## GeO8Si2Sn (space group P2), vanadium at the Sn position, on 1 of 4 sublattice sites
SCAN+rVV10 results
total spin magnetic moment of the cell: 1 Bohr magnetons
maximum site-projected spin moment: 0.993 Bohr magnetons